Calculated properties

Calculations on the reaction Si-H + HF → Si-F + H2 of one molecule with one Si-H bond in amorphous SiCN:H dielectric whose H atomic fraction is 39% (represented by Si36N22C28H54) (at one 1.49 Å bond picked as typical, with the attacked Si bonded to 1 H and 3 C, and the leaving H to 1 Si, in the product) with r2SCAN+rVV10 (remark: the glass is a bond-switching model) yield a q_Bader(attacked Si) of 2.92 e and a QTAIM charge of the molecule's F atom of -0.87 e.
With r2SCAN+rVV10, we obtain for the reaction Si-F + H2O → Si-OH + HF of one molecule with one Si-F bond in fluorosilicate glass (SiOF) with 7 atomic percent fluorine (model composition Si36F8O68) (at one 1.58 Å bond picked for a low transition state, with the attacked Si bonded to 1 F and 3 O, and the leaving F to 1 Si, in the product) (remark: the glass is a bond-switching model) a q_Bader(attacked Si) of 3.26 e and a QTAIM charge of the molecule's O atom of -1.47 e.
With r2SCAN+rVV10, we obtain for the reaction Si-O + H2O → Si-OH + H-O of one molecule with one Si-O bond in amorphous organosilicate dielectric (SiCOH) averaging 0.67 methyl groups per silicon atom (simulated as Si27C18O45H54) (in the activated complex formed at one typical bond 1.63 Å long, with 3 O and 1 C around the attacked silicon and 2 Si around the outgoing oxygen at 145° to the bond) (remark: the glass is a bond-switching model) a q_Bader(attacked Si) of 3.15 e, a Bader charge on the leaving O atom of -1.56 e, a QTAIM charge of the molecule's O atom of -1.39 e and an AIM charge on the hydrogen atom being transferred of 0.66 e.
With r2SCAN+rVV10, we obtain for the reaction Si-CH3 + H2O → Si-OH + CH4 of one molecule with one Si-CH3 bond in Si30C10O55H30 model of organosilicate glass (SiCOH) with a methyl-to-silicon ratio of 1:3 (at one 1.83 Å bond picked for a low product, with the attacked Si bonded to 3 O and 1 C, and the leaving C to 3 H and 1 Si at angles of 109°, 112° and 113° to the bond, in the product) (remark: the glass is a bond-switching model) a q_Bader(attacked Si) of 3.26 e and a QTAIM charge of the molecule's O atom of -1.48 e.